Computed values

amorphous In-Zn oxide (In:Zn = 1:5), O atom (bonded to 1 In and 3 Zn; 3.89 Å from the defect) at interstitial H (charge -1; as a hydroxyl; nearest metals Zn at 2.5 Å, Zn at 2.6 Å, Zn at 2.6 Å, Zn at 2.7 Å and In at 2.7 Å) by HSE06 on r2SCAN geometries (remark: such values missed their lab check; a learned potential made the glass; it may ionize in a larger cell; metals trap two of the electrons, and in HSE06 such forms are almost never as stable as charge +1; includes a lasting rearrangement of the glass) -> NQCC C_Q for ¹⁷O -2.81 MHz
a-InGaZnO (In:Ga:Zn = 3:1:1), O atom (bonded to 2 In and 2 Zn; to 2 In and 1 Zn without the defect; 2.63 Å from the defect) at an O vacancy holding one H (charge -1; as H on metal; the missing O was bonded to 2 In and 2 Zn; nearest metals Zn at 1.7 Å, In at 2.2 Å, Zn at 2.3 Å, In at 2.6 Å and Zn at 3.7 Å) by r²SCAN (remark: such values missed their lab check; a learned potential made the glass; it may ionize in a larger cell; metals trap two of the electrons, and in HSE06 such forms are almost never as stable as charge +1) -> NQCC C_Q for ¹⁷O 2.73 MHz, asymmetry parameter of the nuclear quadrupole interaction 0.20
amorphous In-Ga oxide (In:Ga = 1:1), O atom (bonded to 1 In and 2 Ga; to 1 In and 3 Ga without the defect; 3.74 Å from the defect) at interstitial H (charge -1; as a hydroxyl; nearest metals In at 2.5 Å, In at 2.5 Å, In at 2.6 Å, In at 2.8 Å and Ga at 3.0 Å) by HSE06 on r2SCAN geometries (remark: such values missed their lab check; a learned potential made the glass; metals trap two of the electrons, and in HSE06 such forms are almost never as stable as charge +1; includes a lasting rearrangement of the glass) -> NQCC C_Q for ¹⁷O 5.59 MHz
indium gallium oxide (amorphous, 3 In per 1 Ga), O atom (bonded to 4 In at 2.10 to 2.44 Å), undefected host, quenched structure no. 7 by LAK on r2SCAN geometries (remark: such values missed their lab check; a learned potential made the glass) -> NQCC C_Q for ¹⁷O 2.68 MHz
indium zinc oxide (amorphous, 1 In per 2 Zn), O atom (bonded to 1 In and 3 Zn; 3.16 Å from the defect) at an O vacancy holding one H (charge -1; as H on metal; the missing O was bonded to 4 Zn; nearest metals Zn at 1.6 Å, Zn at 1.6 Å, Zn at 1.8 Å, Zn at 2.1 Å and Zn at 3.3 Å) by HSE06 on r2SCAN geometries (remark: such values missed their lab check; a learned potential made the glass; it may ionize in a larger cell; metals trap two of the electrons, and in HSE06 such forms are almost never as stable as charge +1) -> NQCC C_Q for ¹⁷O -1.59 MHz
indium zinc oxide (amorphous, 1 In per 1 Zn), O atom (bonded to 4 In; 3.92 Å from the defect) at an O vacancy holding one H (charge +1; as H on metal; the missing O was bonded to 1 In and 3 Zn; nearest metals Zn at 2.0 Å, In at 2.2 Å, Zn at 2.3 Å, In at 3.0 Å and Zn at 3.1 Å) by r²SCAN (remark: such values missed their lab check; a learned potential made the glass; includes a lasting rearrangement of the glass) -> NQCC C_Q for ¹⁷O -1.98 MHz, asymmetry parameter of the nuclear quadrupole interaction 0.73
a-InGaZnO (In:Ga:Zn = 1:3:6), O atom (bonded to 2 In and 2 Zn at 1.97 to 2.12 Å), undefected host, quenched structure no. 6 by r2SCAN with semicore states (remark: such values missed their lab check; a learned potential made the glass) -> NQCC C_Q for ¹⁷O -2.76 MHz
indium gallium oxide (amorphous, 1 In per 2 Ga), O atom (bonded to 1 In and 3 Ga at 1.88 to 2.39 Å), undefected host, quenched structure no. 3 by r2SCAN with semicore states (remark: such values missed their lab check; a learned potential made the glass) -> NQCC C_Q for ¹⁷O 2.62 MHz
amorphous In-Ga-Zn oxide (In:Ga:Zn = 4:1:1), O atom (bonded to 3 In and 1 Zn; 3.45 Å from the defect) at two interstitial H from a split H2 (charge 0; as one H on metal and a hydroxyl; the metals nearest to either H are In at 1.8 Å, In at 2.6 Å, In at 2.6 Å, In at 2.6 Å and In at 2.7 Å) by LAK on r2SCAN geometries (remark: such values missed their lab check; a learned potential made the glass) -> NQCC C_Q for ¹⁷O -3.34 MHz
indium gallium oxide (amorphous, 1 In per 5 Ga), O atom (bonded to 3 Ga at 1.84 to 1.88 Å) (the lower in coupling of 2 such), undefected host, quenched structure no. 6 by LAK on r2SCAN geometries (remark: such values missed their lab check; a learned potential made the glass) -> NQCC C_Q for ¹⁷O 5.03 MHz
gallium zinc oxide (amorphous, 5 Ga per 1 Zn), O atom (bonded to 3 Ga; 3.34 Å from the defect) at interstitial H (charge +1; as a hydroxyl; nearest metals Ga at 2.4 Å, Zn at 2.5 Å, Zn at 2.5 Å, Ga at 2.6 Å and Ga at 2.8 Å) by LAK on r2SCAN geometries (remark: such values missed their lab check; a learned potential made the glass) -> NQCC C_Q for ¹⁷O 3.22 MHz
amorphous In-Ga-Zn oxide (In:Ga:Zn = 1:4:1), O atom (bonded to 3 Ga at 1.87 to 2.03 Å), defect-free, quenched sample 8 by LAK on r2SCAN geometries (remark: such values missed their lab check; a learned potential made the glass) -> NQCC C_Q for ¹⁷O 5.54 MHz
amorphous In-Ga-Zn oxide (In:Ga:Zn = 2:1:2), O atom (bonded to 2 In and 1 Zn; 3.01 Å from the defect) at interstitial H (charge -1; as H on metal; nearest metals Zn at 1.6 Å, In at 2.1 Å, In at 2.6 Å, In at 3.0 Å and In at 3.4 Å) by r²SCAN (remark: such values missed their lab check; a learned potential made the glass; usually not the lowest form at this charge) -> NQCC C_Q for ¹⁷O 4.32 MHz, asymmetry parameter of the nuclear quadrupole interaction 0.84
a-InGaZnO (In:Ga:Zn = 3:2:1), O atom (bonded to 1 In, 1 Ga and 1 Zn; 2.96 Å from the defect) at an O vacancy (charge +2; the missing O was bonded to 1 In, 1 Ga and 1 Zn; nearest metals Ga at 2.2 Å, In at 2.5 Å, Zn at 2.6 Å, In at 3.1 Å and Ga at 3.5 Å) by HSE06 on r2SCAN geometries (remark: such values missed their lab check; a learned potential made the glass) -> NQCC C_Q for ¹⁷O 4.79 MHz
amorphous Ga2O3, O atom (bonded to 3 Ga; 2.85 Å from the defect) at an O vacancy (charge 0; the missing O was bonded to 3 Ga; nearest metals Ga at 1.5 Å, Ga at 1.6 Å, Ga at 2.1 Å, Ga at 3.2 Å and Ga at 3.4 Å) by LAK on r2SCAN geometries (remark: such values missed their lab check; a learned potential made the glass) -> NQCC C_Q for ¹⁷O 4.66 MHz
gallium zinc oxide (amorphous, 2 Ga per 1 Zn), O atom (bonded to 1 Ga and 2 Zn; 3.52 Å from the defect) at an O vacancy with one H 2.2 Å away (charge -1; as H on metal; the missing O was bonded to 2 Ga and 1 Zn; the metals nearest to the vacant site are Ga at 1.2 Å, Zn at 1.9 Å, Ga at 2.4 Å, Ga at 2.7 Å and Zn at 3.1 Å) by r²SCAN (remark: such values missed their lab check; a learned potential made the glass; metals trap two of the electrons; the sign means little, as η is near 1) -> NQCC C_Q for ¹⁷O -3.59 MHz, asymmetry parameter of the nuclear quadrupole interaction 0.97
a-InGaZnO (In:Ga:Zn = 2:3:1), O atom (neighbours Ga at 1.81 Å (which has 4 O), Ga at 1.86 Å (4 O); 3.0 Å from the defect) at interstitial H (charge -1; as H on metal; nearest metals In at 1.8 Å, Zn at 1.9 Å, Ga at 2.3 Å, In at 2.6 Å and In at 3.5 Å) by r²SCAN (remark: such values missed their lab check; a learned potential made the glass; usually not the lowest form at this charge; includes a lasting rearrangement of the glass) -> NQCC C_Q for ¹⁷O -4.24 MHz, asymmetry parameter of the nuclear quadrupole interaction 0.82
amorphous Ga-Zn oxide (Ga:Zn = 1:2), O atom (bonded to 1 Ga and 2 Zn; 2.79 Å from the defect) at an O vacancy holding two H (charge 0; as two H on metals; the missing O was bonded to 1 Ga and 3 Zn; nearest metals Ga at 1.8 Å, Zn at 2.1 Å, Zn at 2.2 Å, Zn at 3.1 Å and Zn at 3.2 Å) by LAK on r2SCAN geometries (remark: such values missed their lab check; a learned potential made the glass; includes a lasting rearrangement of the glass) -> NQCC C_Q for ¹⁷O 5.21 MHz
gallium zinc oxide (amorphous, 1 Ga per 1 Zn), O atom (bonded to 3 Ga; 3.82 Å from the defect) at interstitial H (charge +1; as a hydroxyl; nearest metals Zn at 2.2 Å, Ga at 2.3 Å, Zn at 2.4 Å, Zn at 2.6 Å and Ga at 2.6 Å) by r²SCAN (remark: such values missed their lab check; a learned potential made the glass) -> NQCC C_Q for ¹⁷O 5.90 MHz, asymmetry parameter of the nuclear quadrupole interaction 0.42
InGaZnO$_{4}$ in a low-density amorphous state at 5.24 g/cm³, O atom (bonded to 1 In, 1 Ga and 1 Zn; 3.37 Å from the defect) at interstitial H (charge -1; as a hydroxyl; nearest metals Zn at 2.5 Å, Zn at 2.6 Å, In at 2.8 Å, Ga at 2.9 Å and Zn at 3.1 Å) by r²SCAN (remark: such values missed their lab check; a learned potential made the glass; the structure isn't a minimum in HSE06; metals trap two of the electrons, and in HSE06 such forms are almost never as stable as charge +1) -> NQCC C_Q for ¹⁷O -5.29 MHz, asymmetry parameter of the nuclear quadrupole interaction 0.65
indium gallium oxide (amorphous, 2 In per 1 Ga), O atom (of a hydroxyl; neighbours In at 2.18 Å (which has 6 O), Ga at 2.24 Å (6 O), In at 2.25 Å (6 O); H at 0.979 Å; 0.98 Å from the defect) at interstitial H (charge +1; as a hydroxyl; nearest metals Ga at 2.6 Å, In at 2.7 Å, In at 2.8 Å, In at 2.8 Å and Ga at 3.1 Å) by HSE06 on r2SCAN geometries (remark: such values missed their lab check; a learned potential made the glass) -> NQCC C_Q for ¹⁷O -5.83 MHz, asymmetry parameter of the nuclear quadrupole interaction 0.70
a-InGaZnO (In:Ga:Zn = 1:2:1), O atom (bonded to 1 In and 2 Ga; 3.02 Å from the defect) at an O vacancy holding one H (charge -1; as H on metal; the missing O was bonded to 2 Ga and 1 Zn; nearest metals Ga at 1.4 Å, Ga at 2.1 Å, Zn at 2.6 Å, Ga at 2.9 Å and Ga at 3.1 Å) by r²SCAN (remark: such values missed their lab check; a learned potential made the glass; it may ionize in a larger cell; metals trap two of the electrons, and in HSE06 such forms are almost never as stable as charge +1) -> NQCC C_Q for ¹⁷O 3.84 MHz, asymmetry parameter of the nuclear quadrupole interaction 0.74
a-InGaZnO (In:Ga:Zn = 1:1:4), O atom (bonded to 1 In, 1 Ga and 2 Zn; 2.80 Å from the defect) at interstitial H (charge -1; as H on metal; nearest metals In at 1.8 Å, In at 2.1 Å, Zn at 2.2 Å, Zn at 2.4 Å and Zn at 3.2 Å) by r²SCAN (remark: such values missed their lab check; a learned potential made the glass; usually not the lowest form at this charge) -> NQCC C_Q for ¹⁷O 2.83 MHz, asymmetry parameter of the nuclear quadrupole interaction 0.42
indium zinc oxide (amorphous, 1 In per 3 Zn), O atom (bonded to 4 Zn; 3.26 Å from the defect) (the lower in coupling of 2 such) at an O vacancy with one H 3.5 Å away (charge -1; as H on metal; the missing O was bonded to 1 In and 3 Zn; the metals nearest to the vacant site are Zn at 1.5 Å, Zn at 2.0 Å, Zn at 2.1 Å, In at 2.1 Å and In at 3.5 Å) by LAK on r2SCAN geometries (remark: such values missed their lab check; a learned potential made the glass; it may ionize in a larger cell; metals trap two of the electrons, and in HSE06 such forms are almost never as stable as charge +1) -> NQCC C_Q for ¹⁷O -1.76 MHz
indium zinc oxide (amorphous, 5 In per 1 Zn), O atom (bonded to 2 In and 2 Zn; 3.31 Å from the defect) at an O vacancy (charge 0; the missing O was bonded to 2 In and 2 Zn; nearest metals In at 1.6 Å, Zn at 1.9 Å, In at 2.2 Å, Zn at 2.7 Å and In at 3.8 Å) by LAK on r2SCAN geometries (remark: such values missed their lab check; a learned potential made the glass; it may ionize in a larger cell) -> NQCC C_Q for ¹⁷O 1.17 MHz
indium zinc oxide (amorphous, 2 In per 1 Zn), O atom (bonded to 3 In and 1 Zn at 2.09 to 2.20 Å), undefected host, quenched structure no. 3 by r2SCAN with semicore states (remark: such values missed their lab check; a learned potential made the glass) -> NQCC C_Q for ¹⁷O 3.35 MHz
amorphous In2O3, O atom (bonded to 4 In; 3.86 Å from the defect) at an O vacancy (charge 0; the missing O was bonded to 4 In; nearest metals In at 1.7 Å, In at 2.2 Å, In at 2.3 Å, In at 2.6 Å and In at 3.8 Å) by r²SCAN (remark: such values missed their lab check; a learned potential made the glass; it may ionize in a larger cell; includes a lasting rearrangement of the glass; the sign means little, as η is near 1) -> NQCC C_Q for ¹⁷O 2.77 MHz, asymmetry parameter of the nuclear quadrupole interaction 0.95